Simulation summary

## In vacancy near the In-terminated InP(001)/Al₂O₃ interface, interface 1 (Al₂O₃ on the upper cation-terminated (001) face of InP), 6.5 Å into InP, bonded to 4 P
r2SCAN meta-GGA results
remark: one site in one model; shallow levels aren't counted; the defect moves or rebonds away from this site
stable charge state at the VBM of InP: 1 e
stable charge q at the InP conduction-band edge Fermi level position: -3 e